Pb₆Sn₂Te₃S₅ (Cm, No. 8)
functional: hybrid DFT (HSE06)
theoretical bandgap: 0.70 eV

CaLa₂SnN (P4/mmm, No. 123), neutral tin monovacancy, 30-atom supercell
functional: DFT-PBEsol
density of states within about 0.4 eV of the Fermi energy: 0.607 states/eV per atom

Ti6Ni7Al16 (Fm-3m), neutral Ni vacancy (site 2 of 2), 29-atom cell
functional: BLYP
density of states within about 0.4 eV of the Fermi energy: 0.456 states/eV per atom

(1 0 0) LaRhPdSbAs surface (P4/nmm, No. 129), 17.9 Å thin film
functional: HSE12
remark: doubtful: it includes the strain energy of another functional's geometry
surface energy σ: 1.18 J/m2

LiSbF6 (R-3), Zn substituting for Li, 1 in 4
functional: r2SCAN+D4
substitution energy: 3.73 eV

L12 Ni₃Ge, ruthenium dopant on a germanium site, 1/8 substitution
functional: DFT-PBEsol
density of states within about 0.4 eV of the Fermi energy: 0.866 states/eV per atom
spin polarization near the Fermi level: -4.21 %
total magnetic moment per cell: 2.661 μB
largest on-site spin moment: 0.900 μB

RhPoBr, neutral bromine monovacancy in a sheet, 36-atom supercell
functional: HISS
E_vac − E_CBM: 4.07 eV

Na₂ThAs₂ (P3̄m1, No. 164), neutral sodium monovacancy, 45-atom simulation cell, with respect to the elemental phases
functional: DFT (LDA)
remark: doubtful: it includes the strain energy of another functional's geometry
E_form: 1.88 eV

Mo₄Mn₅CrFe₂ (C2/m, No. 12)
functional: DFT (r2SCAN)
remark: doubtful: the average over energy may be far from the value at the Fermi level itself, and can even change the other way
density of states within about 0.4 eV of the Fermi energy: 1.175 states/eV per atom

La₅Zn₂Te (I4/mcm, No. 140), neutral zinc monovacancy, 32-atom simulation cell, with respect to the elemental phases
functional: DFT (r2SCAN)
E_form: 1.30 eV

Eu₂Ca₄Sn₃Pb₅ (C2, No. 5)
functional: DFT (r2SCAN)
ΔHf: -0.57 eV per atom

(0 0 1) La₈Al₂Ge surface (C2/m, No. 12), 13.4 Å thin film
functional: DFT-PBEsol
surface energy σ: 0.95 J/m2

Ti₃Ta₂NbGe₄ (Amm2, No. 38)
functional: r2SCAN+rVV10
density of states within about 0.4 eV of the Fermi energy: 0.367 states/eV per atom

LaBrI₂ (P2₁/m, No. 11), neutral lanthanum monovacancy, 32-atom supercell
functional: DFT (r2SCAN)
total magnetic moment per cell: 3 μB
largest on-site spin moment: 0.386 μB

(0 1 0) HfVO₄ surface (P2₁/c, No. 14), 7.7 Å thin film
functional: DFT-PBEsol
remark: doubtful
ionization potential: 5.21 eV

(1 1 0) V₂In surface (I4/mmm, No. 139), 8.9 Å thin film
functional: optB88-vdW
remark: doubtful: it includes the strain energy of another functional's geometry
surface energy σ: 1.83 J/m2

In5As3Sb2 (C2/m)
functional: MACE-MPA-0 (machine-learned potential)
remark: without LO-TO splitting
highest Γ-point phonon frequency: 140 cm⁻¹

CoPt₂O₆, (101̄0)-cut slab, thickness: approx. 13 Å, indexing: ordered cell, substitution: Se for outermost O
functional: DFT-PBEsol
net magnetic moment μ: 0.40 μB/atom

Sn₇GeS₂Se₄Te₂ (I4mm, No. 107)
functional: PET-OMat-S (machine-learned potential)
volume per atom: 28.5 Å^3/atom

LaSF (Pnma, No. 62)
functional: AM05
theoretical widest band gap in the vicinity of the Fermi level: 3.016 eV
theoretical HOMO-LUMO energy gap ΔEHL: 3.016 eV
lab value: LaSF (tetragonal, PbFCl type, P4/nmm): optical gap = 3.0 eV (diffuse reflectance)

CaAsP₂ (P1̄, No. 2)
functional: DFT (r2SCAN)
length of lattice vector a: 5.667 Å
lattice constant b: 5.748 Å
c-axis lattice parameter: 5.797 Å

WGe₂ (I4/mmm, No. 139)
functional: DFT (r2SCAN)
volume per atom: 15.1 Å^3/atom

vysotskite (PdS) (P4₂/m, No. 84), magnesium dopant on a palladium site (site 2 of 3), 1/16 substitution
functional: DFT (r2SCAN)
theoretical widest band gap in the vicinity of the Fermi level: 0.266 eV
theoretical HOMO-LUMO energy gap ΔEHL: 0.266 eV
lab value: undoped PdS (P42/m): band gap = 1.6 eV

BiInNi₂O₆ (R3, No. 146), magnesium dopant on a bismuth site, 1/4 substitution
functional: hybrid DFT (HSE06)
density of states within about 0.4 eV of the Fermi energy: 0.101 states/eV per atom
spin polarization near the Fermi level: 74.11 %
total magnetic moment per cell: 7 μB
largest on-site spin moment: 1.684 μB